Computed values

- Be3Cd5Se6Te2 (space group R3m, no. 160): r2SCAN V/N 25.8 A^3/atom
- Sc6AsP2Sb3 (space group C2/m, no. 12): PBEsol V/N 21.3 A^3/atom
- Be2F3I (space group Cm, no. 8), +1.5% uniaxial strain parallel to [010]: PBEsol+D3(BJ) V/N 18.4 A^3/atom
- Sr6SbP5 (space group P31m, no. 157): r2SCAN V/N 30.2 A^3/atom
- XeBr4 (space group I4/m, no. 87), at a pressure of 4 GPa: rVV10 V/N 28.9 A^3/atom
- VZrS3Se (space group Pm, no. 6), +0.75% uniaxial strain parallel to [010]: rVV10 V/N 21.3 A^3/atom
- Sb2RuFeO6 (space group P4/mmm, no. 123): PBEsol V/N 11.6 A^3/atom
- Ni2Co4Fe (space group R3m, no. 160), -0.5% isotropic strain within the (0001) plane: PBEsol V/N 10.4 A^3/atom
- Ti4Sn3SrO12 (space group Amm2, no. 38): PBEsol V/N 13.0 A^3/atom
- Pb2Se3 (space group R-3c, no. 167), -0.5% isotropic strain within the (0001) plane: r²SCAN+rVV10 V/N 30.3 A^3/atom
- MnBaSb2O8 (space group C2/m, no. 12): PBEsol V/N 14.9 A^3/atom
- MoCoY2O6 (space group R-3, no. 148): PET-OMat-S (machine-learned potential) (remark: not the ground state; doubtful: it relaxed to a cell whose proportions differ from the given one's by over 8%) V/N 12.5 A^3/atom